As2Mg2Y (P-3m1) | PET-MAD-S 1.6 (machine-learned potential) (remark: without LO-TO splitting) | highest optical phonon frequency at Γ: 291 cm-1